Calculated properties

When a slab model of the orthorhombic Pca21 ZrO₂ (110) surface (free-standing, 8 cation layers) (polarization axis c, -3% applied biaxial strain, adsorbate-free) is calculated with HSE06 on r2SCAN+rVV10 geometries (remark: not checked against measurements; it may have no barrier to the lower form; only metastable; the k-mesh can miss a band edge), the electron affinity (EA) from the bulk conduction band minimum, higher-vacuum-level face is 2.07 eV and the electron affinity E_vac − E_C (bulk E_C, lower of the two faces' vacuum levels) is 1.16 eV. We ran one-shot HSE06 on r2SCAN+rVV10 orbitals and geometries on a slab model of the orthorhombic Pca21 Hf₀.₅Zr₀.₅O₂ (011) surface (free-standing, 12 cation layers) ([001] polar axis, Hf and Zr on alternating atomic planes, coverage per 37 Å² of 1 OH⁻ (positive face) and 1 H⁺ (negative face)) (remark: not checked against measurements; sensitive to the arrangement of H; the k-mesh can miss a band edge) and found that its E_vac − E_CBM(bulk) at the positive polar face is 2.42 eV and its E_vac − E_CBM(bulk) at the negative polar face is 1.02 eV.